| Formula | Symmetry | System | Method | Result | lab value |
|---|---|---|---|---|---|
| Fe₂Cl₃ | Cm | double counting: fixed, kelvin: 600 | PBEsol+DMFT at 600 K with a fixed double counting | share of the density of states projected onto magnetic ions at the poorer gap edge in dynamical mean-field theory (0 if there is no gap or a wide band sets it) 2 % | - |
| MnPdSi | Pnma | - | r2SCAN | volume per atom 14.2 Å3/atom | - |
| PdGeSe | Pca21 | - | r²SCAN+rVV10 | net spin moment 0.00 μB per atom | - |
| GdRuAl₄ | Cmcm | - | r2SCAN | volume per atom 18.2 Å3/atom | - |
| Zr₃Si₂B₄ | Immm | - | PBE | theoretical density 5.35 g cm⁻³; cohesive energy E_c 6.56 eV atom⁻¹; electronic DOS g(E_F) 0.29 per eV per atom | - |
| AgInSn2S6 | C2/c | - | r2SCAN | calculated band gap 1.15 eV | - |
| H4P2O7 | P1 | - | r²SCAN+rVV10 | formation enthalpy -1.73 eV atom⁻¹ | H4P2O7 (phase not stated): formation enthalpy = -2251 kJ/mol (298 K) |
| Sr₂Pd₂Cd | Immm | - | r2SCAN | net spin moment 0.00 μB per atom | - |